DFT results

hafnium titanium oxide (Hf<sub>2</sub>TiO<sub>6</sub>) (Pca2<sub>1</sub>) by r²SCANh → static ε<sub>r</sub> 30
Cu3TaSe4 (P-43m) by B3LYP → static ε<sub>r</sub> 6
NaLuO2 (R-3m) by HSE06 → static ε<sub>r</sub> 13
lead hafnium titanium oxide (Pb<sub>2</sub>HfTiO<sub>6</sub>) (R3m) by HSE06 → static ε<sub>r</sub> 162
LaGdCuTiO<sub>6</sub> (P-1) by r²SCAN+U, with HSE06's ε∞ → static ε<sub>r</sub> 31
TiOTe (P2<sub>1</sub>3) by r²SCAN+U → static ε<sub>r</sub> 47
magnesium aluminum telluride (MgAl<sub>2</sub>Te<sub>4</sub>) (I-4) by HSEsol → static ε<sub>r</sub> 8
Mg<sub>2</sub>TeS (Pna2<sub>1</sub>) by r²SCAN+rVV10 → static ε<sub>r</sub> 7
LiGaTiGeO6 (P1) by r2SCAN → static ε<sub>r</sub> 14
cubic hafnium tungstate by r2SCAN → static ε<sub>r</sub> 10
calcium gold oxide (CaAu<sub>2</sub>O<sub>4</sub>) (I4<sub>1</sub>/a) by B3LYP → static ε<sub>r</sub> 11
scandium aluminum fluoride (ScAlF<sub>6</sub>) (R-3) by r2SCAN → static ε<sub>r</sub> 6